DFT-HSE06 predicts that ThBi in Pm$\bar{3}$m (remark: doubtful: it includes the strain energy of another functional's geometry) has an energy difference ΔE with respect to the R$\bar{3}$m ordered configuration of -376.8 meV atom⁻¹.

BLYP gives Ta5Cr4 in I4/mmm (-3% biaxial strain in the (110) plane) a N(E) within ~0.2 eV of E$_F$ of 0.788 states/eV per atom.

MACE-MPA-0 (machine-learned potential) predicts that HfScIr$_2$ in P4$_2$/mmc has a formation energy per atom of -1.0 eV per atom.

MS-PBEl predicts that ZrPt$_6$Ag in P4/mmm (+1.2% biaxial strain in the (001) plane) has a volume per atom of 16 Å³/atom.

DFT-r2SCAN gives BeHgGe$_2$As$_4$ in Fmm2 a N(E) within ~0.4 eV of E$_F$ of 0.082 states/eV per atom.

DFT-r2SCAN gives ordered PtGe$_{0.5}$Si$_{0.5}$ in P4/nmm a volume per atom of 15 Å³/atom.

MEAM (force field) predicts that V$_2$Pt$_3$ in Immm (+3% biaxial strain in the (100) plane) has a volume per atom of 15 Å³/atom.

DFT-r2SCAN predicts that YNi$_2$B$_2$ in Fddd (-2% uniaxial strain along [001]) has a length of lattice vector a of 5.875 Å, a b of 9.112 Å, a c-axis lattice parameter of 9.107 Å, a ρ$_{calc}$ of 6.211 g/cm³, a mean nearest-neighbor separation of 2.099 Å and a shortest bond length from Y to its first coordination sphere of 2.784 Å.